{"compound": "cubic ordered In₀.₂₅Al₀.₇₅P", "space_group": "#215", "system": "gold interstitial (Auᵢ), ordered phase of the alloy", "method": "G0W0 from r2SCAN + r2SCAN relaxation energies", "remark": "a lower state may be missing; spin-orbit coupling matters here, and is left out; less sure for a partly filled d or f shell; the host's gap may be too narrow; not converged with the cell's size; not checked against measurements", "(+1/0) CTL above the VBM [eV]": 1.95, "acceptor ionization energy (0/-1) [eV]": 2.25}
{"compound": "free-standing 1T-HfS₂ monolayer with Pt at the S site", "method": "rev-vdW-DF2", "remark": "the same atoms are lower as another defect; an unsure charge correction; such values missed their lab check", "(+2/0) CTL above the VBM [eV]": -0.44, "(+2/0) CTL below the CBM [eV]": 1.66, "absolute (+2/0) transition level (vacuum level = 0) [eV]": -6.96}
{"compound": "alpha-Al2O3", "space_group": "R-3c", "system": "Au on Al's site, net spin 1 μB at charge -1 and 0 μB at charge -2", "method": "DD-r2SCAN", "(-1/-2) CTL above the VBM [eV]": 5.14, "(-1/-2) CTL below the CBM [eV]": 5.01}
{"compound": "zircon-type ZrSiO₄", "system": "ruthenium interstitial (Ruᵢ)", "method": "G0W0 from r2SCAN + r2SCAN relaxation energies", "remark": "a lower state may be missing; less sure for a partly filled d or f shell; the host's gap may be too narrow; not converged with the cell's size; not checked against measurements", "(0/-2) CTL above the VBM [eV]": 5.35}
{"compound": "cubic ordered ZnSe₀.₂₅S₀.₇₅", "space_group": "#215", "system": "carbon interstitial (Cᵢ), ordered phase of the alloy", "method": "DD-RSH-CAM", "remark": "a lower state may be missing; a charge may not be stable; this method missed its lab check", "(-1/-2) CTL above the VBM [eV]": 3.52, "(-1/-2) CTL below the CBM [eV]": 0.18}
{"compound": "Fe on Mo's site beside a vacancy of Se in free-standing monolayer 2H-MoSe2", "method": "r2SCAN+rVV10 + SOC", "remark": "such values missed their lab check", "(-1/-2) CTL above the VBM [eV]": 1.93, "(-1/-2) CTL below the CBM [eV]": -0.47, "absolute (-1/-2) transition level (vacuum level = 0) [eV]": -3.55}
{"compound": "β-Si₃N₄", "space_group": "#176", "system": "hafnium-on-silicon substitution complexed with a magnesium-on-silicon substitution (Hf_{Si}–Mg_{Si}), charge-state-specific ground-state geometry", "method": "DD-r2SCAN", "remark": "its two charges lie on unlike sites or axes; not checked against measurements", "acceptor ionization energy (0/-1) [eV]": 1.09, "pressure coefficient of the energy separation from the VBM up to the (0/-1) level [meV/GPa]": 10, "∂(E_CBM − ε(0/-1))/∂P [meV/GPa]": 5}
{"compound": "orthorhombic Sb2Se3", "space_group": "Pnma", "system": "Pb on Sb's site, on the 4c site with 6 Se neighbours at a mean 2.95 Å", "method": "DD-RSH-CAM", "remark": "spin-orbit coupling matters here, and is left out; this method missed its lab check", "(+1/-1) CTL above the VBM [eV]": 0.28, "(+1/-1) CTL below the CBM [eV]": 1.10}